Computed values

formula & symmetry & functional & result \\
\hline
GaPd$_2$Mg$_2$ & Immm & DFT-PBEsol & ΔH$_f$ -0.62 eV atom⁻¹ \\
Ca2SiS4 & P21/m & M06 & calculated E$_g$ 4.48 eV \\